First-principles data

We ran DD-RSH-CAM on lithium at the aluminum position in alpha-AlF3 [#167] (remark: this charge state isn't settled) and found that its distance from the Li atom to its nearest neighbour, F (charge +2) is 1.79 Å, its displacement of the Li atom from the lattice site (charge +2) is 0.04 Å, its distance from the Li atom to its nearest neighbour, F (charge +1) is 1.67 Å, its displacement of the Li atom from the lattice site (charge +1) is 0.34 Å, its distance from the Li atom to its nearest neighbour, F (charge 0) is 1.69 Å and its displacement of the Li atom from the lattice site (charge 0) is 0.51 Å.